Calculated properties

## cubic La-Pd-Au compound LaPdAu4 [F-43m]
r²SCAN results
formation enthalpy: -0.54 eV atom⁻¹

## rhombohedral La2CuRhO6 (lanthanum copper rhodium oxide) [R-3]
r²SCAN results
formation enthalpy: -2.32 eV atom⁻¹

## TlCaRhF6 [Imma]
r²SCAN results
formation enthalpy: -2.62 eV atom⁻¹

## rhombohedral Sr3YbRhO6 (strontium ytterbium rhodium oxide) [R-3c]
HSE06 results
maximum absolute site-projected moment within Yb spheres: 0.98 μ_B

## hexagonal NbVCAs [P6_3mc]
r²SCAN results
formation enthalpy: -0.66 eV atom⁻¹

## tetragonal ZrS (zirconium sulfide) [P4/nmm]
r²SCAN results
imaginary part of the dielectric constant due to interband transitions at 0.5 eV: 12
imaginary part of the dielectric constant due to interband transitions at 0.75 eV: 12
imaginary part of the dielectric constant due to interband transitions at 1 eV: 16
imaginary part of the dielectric constant due to interband transitions at 1.25 eV: 22
imaginary part of the dielectric constant due to interband transitions at 1.5 eV: 19
imaginary part of the dielectric constant due to interband transitions at 2 eV: 12

## La2Te4O11 [C2/c]
r²SCAN results
principal component of the electric field gradient at the lanthanum site: -6.04 ×10²¹ V/m²
asymmetry parameter of the electric field gradient at La: 0.70
magnitude of the La quadrupole coupling constant: 30.1 MHz
highest La NQR frequency: 6.11 MHz

## Cs2NaTlBr6 [Fm-3m]
r²SCAN+rVV10 results
Bader volume averaged over Cs sites: 40.5 Å^3
Bader volume averaged over Na sites: 8.9 Å^3
Bader volume averaged over Tl sites: 18.8 Å^3
Bader volume averaged over Br sites: 39.8 Å^3

## BaAg2GeTe4 [I222]
r²SCAN+rVV10 results
principal component of the electric field gradient at the germanium site: 1.45 ×10²¹ V/m²
asymmetry parameter of the electric field gradient at Ge: 0.52
magnitude of the Ge quadrupole coupling constant: 6.88 MHz
highest Ge NQR frequency: 1.12 MHz
principal component of the electric field gradient at the tellurium site: 46.2 ×10²¹ V/m²
asymmetry parameter of the electric field gradient at Te: 0.68

## orthorhombic Mg-Rh-Ga compound Mg3RhGa2 [Immm]
r²SCAN results
principal component of the electric field gradient at the rhodium site: 0.80 ×10²¹ V/m²
asymmetry parameter of the electric field gradient at Rh: 0.20
principal component of the electric field gradient at the gallium site: -7.09 ×10²¹ V/m²
asymmetry parameter of the electric field gradient at Ga: 0.02
magnitude of the Ga quadrupole coupling constant: 29.3 MHz
highest Ga NQR frequency: 14.7 MHz

## trigonal ordered Hg0.8Cd0.2S [P3m1]
r²SCAN+rVV10 results
stiffness matrix element C11: 81.3 GPa
stiffness matrix element C12: 55.6 GPa
stiffness matrix element C13: 47.5 GPa
stiffness matrix element C33: 92.0 GPa
stiffness matrix element C44: 11.4 GPa
stiffness matrix element C14: -0.1 GPa

## rhombohedral CsPaN2 (cesium protactinium nitride) [R-3m]
r²SCAN results
average QTAIM charge of Cs: 0.73 e
average QTAIM charge of Pa: 2.52 e
average QTAIM charge of N: -1.63 e